Calculated properties

Compound & Case & Theory & Remark & Molar entropy of sublimation at T = 298 K and p = 1 bar [J/(mol K)] \\
\hline
sublimation Zr2(C8H13O3)2(OiPr)6(s) → Zr2(C8H13O3)2(OiPr)6(g) (C8H13O3 has SMILES CC([O-])=CC(=O)OC(C)(C)C) & crystalline molecular solid, P-1 symmetry, primitive-cell Z = 2 & rev-vdW-DF2 & this method missed its lab check on differences between like compounds; probably too high, as the crystal has no thermal expansion or disorder; a very soft mode may overstate the entropy and pressure & 336 \\
process 1/4 Nb4F20 (solid) → NbF5 (gas) & crystal of discrete molecules packed in C2/m, 1 f.u. in the primitive cell & rev-vdW-DF2 & this method missed its lab check on differences between like compounds; probably too high, as the crystal has no thermal expansion or disorder & 183 \\
solid Rh(acac)(C2H4)2 & molecular crystal, SG Pnma, 4 f.u./primitive cell & rev-vdW-DF2 & this method missed its lab check on differences between like compounds; probably too high, as the crystal has no thermal expansion or disorder & 213 \\
solid C8H12GeO8 (SMILES CC(=O)[O][Ge]([O]C(C)=O)([O]C(C)=O)[O]C(C)=O) & hypothetical P-421c molecular crystal with 2 formula units in the primitive cell, packing taken from the Si analog & rev-vdW-DF2 & this method missed its lab check on differences between like compounds; probably too high, as the crystal has no thermal expansion or disorder & 212 \\
the sublimation 1/4 Ir4F20(s) → IrF5(g) & molecular crystal, space group P21/c, 2 formula units per primitive cell, hypothetical packing copied from the Rh analogue & rev-vdW-DF2 & this method missed its lab check on differences between like compounds; probably too high, as the crystal has no thermal expansion or disorder; the crystal's vibrations may need more k-points & 212 \\
solid W(C8H10)(CO)3 (C8H10 has SMILES Cc1cccc(C)c1) & hypothetical P21/m molecular crystal with 2 formula units in the primitive cell, packing taken from the Cr analog & rev-vdW-DF2 & this method missed its lab check on differences between like compounds; probably too high, as the crystal has no thermal expansion or disorder & 208 \\
solid Ta(C9H20N3)(NMe2)4 (C9H20N3 has SMILES CCN=C([N-]C(C)(C)C)N(C)C) & crystalline molecular solid, P21/c symmetry, primitive-cell Z = 4 & rev-vdW-DF2 & this method missed its lab check on differences between like compounds; probably too high, as the crystal has no thermal expansion or disorder & 226 \\
solid In(acac)3 & molecular crystal, space group P21/c, 4 formula units per primitive cell, hypothetical packing copied from the Cr analogue & rev-vdW-DF2 & this method missed its lab check on differences between like compounds; probably too high, as the crystal has no thermal expansion or disorder; a very soft mode may overstate the entropy and pressure & 303 \\